Sc4Pd4Cu4Ga2AlIn (I-42m); PET-OMAD-S (machine-learned potential); average volume per atom: 15 Å³/atom